Calculated properties

formula & space group & case & functional & result \\
\hline
trigonal Sc$_{27}$GeN$_{24}$ & P3m1, trigonal & face: (1 0 15) & r2SCAN, with faces that a learned potential relaxed and DFT didn't & energy of formation of a 5 nm nanocrystal based on surface slabs optimised with an ML potential instead of DFT -1.817 eV atom⁻¹ \\
monoclinic Si$_{6}$O$_{11}$S$_{2}$ & C2, monoclinic & - & the study of doping limits (r2SCAN, against HSE06's band edges) & p-type Fermi-level pinning energy above the valence-band maximum -1.10 eV \\